DFT (PBEsol) gives a vanadium dopant on a germanium site in chalcopyrite cadmium germanium phosphide in I-42d, #122 (sublattice concentration 1/8) a ΔE_sub of 0.41 eV. SCAN+rVV10 predicts that a silver dopant on a magnesium site in BiMgBaF in P4/nmm, #129 (sublattice concentration 1/8) (remark: doubtful) has a total spin moment per cell of 1 μB.